{"formula": "Cd2Hg3ZnTe6", "sg": "P3m1, no. 156", "case": "P3m1 order with 10% unlike pairs", "xc": "PBEsol+D3", "remark": "doubtful: it includes the strain energy of another functional's geometry", "E_f [eV/atom]": -0.19}
{"formula": "Ni3Ag3Ga2", "sg": "Pmmm, no. 47", "xc": "RPBE", "remark": "doubtful: it includes the strain energy of another functional's geometry", "E_f [eV/atom]": -0.01}
{"formula": "AuI", "sg": "P42/ncm", "case": "+1.5% biaxial strain in the (001) plane", "xc": "LDA", "calculated electronic band gap [eV]": 1.04}
{"formula": "Ba2TiVS6", "sg": "P-3m1", "xc": "r2SCAN", "magnetic moment [μ_B/atom]": 0.06}
{"formula": "Cs2LiInBr6", "sg": "P4/mmm, no. 123", "case": "P4/mmm order with 67% unlike pairs", "xc": "PBE", "mass density [g/cm^3]": 4.132, "⟨d_NN⟩ [Å]": 2.962}
{"formula": "SrMnSbF", "sg": "P4/nmm, no. 129", "case": "+3% uniaxial strain along [001]", "xc": "TPSS", "magnetic moment [μ_B/atom]": 0.00}
{"formula": "VReS4", "case": "sheet, on the lattice of MoReS4", "xc": "PBE+SOC", "CBM depth below vacuum [eV]": 4.55}
{"formula": "ordered Cd0.5Zn0.5S", "sg": "P3m1, no. 156", "xc": "LDA", "incompressibility [GPa]": 72}